First-principles data

formula, space group, measured, theory, remark, result
In2Ga2NAs3, "Cm, No. 8", -, PET-OMAD-S (machine-learned potential), -, "G_VRH 35.05 GPa; polycrystalline Young's modulus (Hill) 90.23 GPa; highest zone-center phonon frequency of the computed cell 543.2 cm-1; ΔE_mix vs. Cm Ga4NAs3 and Cm In4NAs3 -18.22 meV per atom; ν (Hill average) 0.287; theoretical Vickers hardness (Hv, empirical model) 5.293 GPa"
Ca3In2As4, C2/m, -, PET-OMat-S (machine-learned potential), -, G_VRH 21.08 GPa; polycrystalline Young's modulus (Hill) 52.45 GPa; highest zone-center phonon frequency of the computed cell 215.3 cm-1; ν (Hill average) 0.244; isotropic aggregate VP 3.862 km/s; polycrystalline transverse sound velocity 2.246 km/s
ordered IrSbTe0.25Se0.75, "R3, No. 146", -, PET-OMAD-S (machine-learned potential), -, G_VRH 77.78 GPa; polycrystalline Young's modulus (Hill) 195.8 GPa; elastic tensor component C11 242.6 GPa; elastic tensor component C12 89.36 GPa; elastic tensor component C13 85.20 GPa; elastic tensor component C33 214.8 GPa
ZrCuNi3Ga, R3m, -, PET-OMat-S (machine-learned potential), -, G_VRH 55.92 GPa; polycrystalline Young's modulus (Hill) 149.6 GPa; highest zone-center phonon frequency of the computed cell 368.6 cm-1; ν (Hill average) 0.338; isotropic aggregate VP 5.225 km/s; polycrystalline transverse sound velocity 2.587 km/s
ordered CuGa0.5Al0.5Se0.5S1.5, "P1, No. 1", -, PET-OMat-S (machine-learned potential), -, G_VRH 33.43 GPa; polycrystalline Young's modulus (Hill) 87.15 GPa; highest zone-center phonon frequency of the computed cell 413.8 cm-1; ΔE_mix vs. I-4 Cu2GaAlSe4 and I-4 Cu2GaAlS4 4.738 meV per atom; ν (Hill average) 0.303; isotropic aggregate VP 5.310 km/s
ordered Sc0.25Al0.5Ga0.25N, "Pmm2, No. 25", -, PBEsol, -, G_VRH 78.57 GPa; polycrystalline Young's modulus (Hill) 205.8 GPa; ν (Hill average) 0.310; isotropic aggregate VP 8.414 km/s; polycrystalline transverse sound velocity 4.417 km/s
CsLiS, "P63/mmc, No. 194", -, PBEsol, -, G_VRH 17.50 GPa; polycrystalline Young's modulus (Hill) 43.03 GPa; elastic tensor component C11 50.70 GPa; elastic tensor component C12 15.13 GPa; elastic tensor component C13 13.67 GPa
AgHgBiF6, "P3, No. 143", -, PBEsol, -, G_VRH 21.95 GPa; polycrystalline Young's modulus (Hill) 61.18 GPa; elastic tensor component C11 130.5 GPa; elastic tensor component C12 83.10 GPa; elastic tensor component C13 77.97 GPa
ZrTi5N6, "P-3m1, No. 164", -, PET-OMAD-S (machine-learned potential), -, G_VRH 156.4 GPa; polycrystalline Young's modulus (Hill) 392.1 GPa; elastic tensor component C11 460.8 GPa; elastic tensor component C12 148.2 GPa; elastic tensor component C13 186.2 GPa; elastic tensor component C33 422.3 GPa
MnFeCo6B4, "Amm2, No. 38", -, MACE-MPA-0 (machine-learned potential), -, G_VRH 126.7 GPa; polycrystalline Young's modulus (Hill) 315.8 GPa; highest zone-center phonon frequency of the computed cell 524.5 cm-1; ΔE_mix vs. Fmm2 MnCo3B2 and Fmm2 FeCo3B2 4.006 meV per atom; ν (Hill average) 0.246; isotropic aggregate VP 6.827 km/s
Mn2RuC6P6, P-31m, -, HSE06, not the ground state, G_VRH 6.40 GPa; polycrystalline Young's modulus (Hill) 17.49 GPa; elastic tensor component C11 40.63 GPa; elastic tensor component C12 22.53 GPa; elastic tensor component C13 15.21 GPa; elastic tensor component C33 23.32 GPa
AlB2P2Sb, "P3m1, No. 156", -, PET-MAD-S 1.6 (machine-learned potential), -, G_VRH 74.82 GPa; polycrystalline Young's modulus (Hill) 180.1 GPa; elastic tensor component C11 201.7 GPa; elastic tensor component C12 48.51 GPa; elastic tensor component C13 39.03 GPa; elastic tensor component C33 257.2 GPa
Rh2AgZn3, "Cmmm, No. 65", -, SevenNet-l3i5 (machine-learned potential), -, G_VRH 35.48 GPa; polycrystalline Young's modulus (Hill) 98.26 GPa; ν (Hill average) 0.385; isotropic aggregate VP 4.415 km/s; polycrystalline transverse sound velocity 1.910 km/s; Debye temperature from elastic constants 263.4 K
NbWO5, Amm2, -, PET-MAD-S 1.6 (machine-learned potential), -, G_VRH 66.86 GPa; polycrystalline Young's modulus (Hill) 179.8 GPa; ν (Hill average) 0.345; isotropic aggregate VP 6.698 km/s; polycrystalline transverse sound velocity 3.261 km/s; Debye temperature from elastic constants 458.6 K
barium yttrium oxide, "Cmcm, No. 63", "BaY2O4 (orthorhombic, Pnma): Young's modulus = 108 GPa", MACE-MPA-0 (machine-learned potential), -, G_VRH 50.49 GPa; polycrystalline Young's modulus (Hill) 130.7 GPa; ν (Hill average) 0.294; isotropic aggregate VP 5.608 km/s; polycrystalline transverse sound velocity 3.028 km/s; Debye temperature from elastic constants 396.6 K
MgGaPO, "Pca21, No. 29", -, MACE-MPA-0 (machine-learned potential), -, G_VRH 31.20 GPa; polycrystalline Young's modulus (Hill) 82.93 GPa; ν (Hill average) 0.329; isotropic aggregate VP 5.830 km/s; polycrystalline transverse sound velocity 2.942 km/s; Debye temperature from elastic constants 387.8 K
LiYSTe, "P3m1, No. 156", -, MACE-MPA-0 (machine-learned potential), -, G_VRH 17.40 GPa; polycrystalline Young's modulus (Hill) 45.10 GPa; elastic tensor component C11 76.94 GPa; elastic tensor component C12 24.82 GPa; elastic tensor component C13 19.96 GPa; elastic tensor component C33 53.77 GPa
CsLiMgS2, C2/m, -, MACE-MPA-0 (machine-learned potential), -, G_VRH 16.01 GPa; polycrystalline Young's modulus (Hill) 39.05 GPa; ν (Hill average) 0.220; isotropic aggregate VP 3.930 km/s; polycrystalline transverse sound velocity 2.355 km/s; Debye temperature from elastic constants 260.9 K
ordered Sr0.5Ca0.5O2, "C2, No. 5", -, MACE-MPA-0 (machine-learned potential), -, G_VRH 36.27 GPa; polycrystalline Young's modulus (Hill) 95.34 GPa; ν (Hill average) 0.314; isotropic aggregate VP 6.019 km/s; polycrystalline transverse sound velocity 3.132 km/s; Debye temperature from elastic constants 429.4 K
ordered Cd0.2Hg0.2Zn0.6Se, "R3m, No. 160", -, PET-OMAD-S (machine-learned potential), -, G_VRH 20.75 GPa; polycrystalline Young's modulus (Hill) 55.44 GPa; elastic tensor component C11 82.30 GPa; elastic tensor component C12 43.24 GPa; elastic tensor component C13 38.57 GPa; elastic tensor component C33 102.5 GPa
CrMn2Ga, Fm-3m, -, PET-OMat-S (machine-learned potential), -, G_VRH 79.63 GPa; polycrystalline Young's modulus (Hill) 204.1 GPa; elastic tensor component C11 226.8 GPa; elastic tensor component C12 120.4 GPa; elastic tensor component C44 104.3 GPa; ν (Hill average) 0.282
Rb2CaMgAs2, "P-4m2, No. 115", -, N12, -, G_VRH 14.57 GPa; polycrystalline Young's modulus (Hill) 35.92 GPa; elastic tensor component C11 50.76 GPa; elastic tensor component C12 10.82 GPa; elastic tensor component C13 13.19 GPa
ordered Sc0.25In0.5Al0.25N, "P2/m, No. 10", -, PET-OMAD-S (machine-learned potential), -, G_VRH 107.6 GPa; polycrystalline Young's modulus (Hill) 274.2 GPa; ν (Hill average) 0.274; isotropic aggregate VP 7.214 km/s; polycrystalline transverse sound velocity 4.026 km/s; Debye temperature from elastic constants 596.8 K
AgHgSc2Au4Si4, "Imm2, No. 44", -, PET-MAD-S 1.6 (machine-learned potential), -, G_VRH 32.94 GPa; polycrystalline Young's modulus (Hill) 88.69 GPa; highest zone-center phonon frequency of the computed cell 363.3 cm-1; ΔE_mix vs. P-6m2 HgScAu2Si2 and P-6m2 AgScAu2Si2 3.897 meV per atom; ν (Hill average) 0.346; isotropic aggregate VP 3.731 km/s
InAl2P3, "Pmn21, No. 31", -, PET-OMAD-S (machine-learned potential), -, "G_VRH 37.42 GPa; polycrystalline Young's modulus (Hill) 96.50 GPa; ν (Hill average) 0.289; theoretical Vickers hardness (Hv, empirical model) 5.651 GPa; isotropic aggregate VP 6.187 km/s; polycrystalline transverse sound velocity 3.369 km/s"
SrMgCuGa, "R3m, No. 160", -, MACE-MPA-0 (machine-learned potential), -, G_VRH 17.91 GPa; polycrystalline Young's modulus (Hill) 45.53 GPa; elastic tensor component C11 77.03 GPa; elastic tensor component C12 25.81 GPa; elastic tensor component C13 22.26 GPa; elastic tensor component C33 32.54 GPa
NaAg2TlCl6, "R3, No. 146", -, PBEsol, -, G_VRH 6.64 GPa; polycrystalline Young's modulus (Hill) 18.71 GPa; elastic tensor component C11 46.38 GPa; elastic tensor component C12 33.33 GPa; elastic tensor component C13 27.85 GPa
WRu3Ge4, "R3, No. 146", -, SevenNet-l3i5 (machine-learned potential), -, G_VRH 54.44 GPa; polycrystalline Young's modulus (Hill) 144.7 GPa; elastic tensor component C11 236.8 GPa; elastic tensor component C12 118.7 GPa; elastic tensor component C13 78.74 GPa; elastic tensor component C33 245.0 GPa
Sc2In2YN5, "R3m, No. 160", -, PET-OMAD-S+D3(BJ) (machine-learned potential), -, G_VRH 111.6 GPa; polycrystalline Young's modulus (Hill) 279.2 GPa; elastic tensor component C11 357.3 GPa; elastic tensor component C12 112.9 GPa; elastic tensor component C13 98.05 GPa; elastic tensor component C33 349.7 GPa
AgInSiTe4, "I-4, No. 82", -, PET-OMat-S (machine-learned potential), -, G_VRH 14.17 GPa; polycrystalline Young's modulus (Hill) 35.69 GPa; elastic tensor component C11 34.77 GPa; elastic tensor component C12 18.57 GPa; elastic tensor component C13 18.80 GPa; elastic tensor component C33 41.38 GPa
Mg4ZnCdSe6, "C2/m, No. 12", -, MACE-MPA-0 (machine-learned potential), -, G_VRH 32.07 GPa; polycrystalline Young's modulus (Hill) 82.14 GPa; ν (Hill average) 0.281; isotropic aggregate VP 4.627 km/s; polycrystalline transverse sound velocity 2.555 km/s; Debye temperature from elastic constants 306.8 K
LiHfPdAl, "F-43m, No. 216", -, PET-MAD-S 1.6+D3(BJ) (machine-learned potential), -, G_VRH 64.08 GPa; polycrystalline Young's modulus (Hill) 164.1 GPa; elastic tensor component C11 174.7 GPa; elastic tensor component C12 99.86 GPa; elastic tensor component C44 91.90 GPa; ν (Hill average) 0.281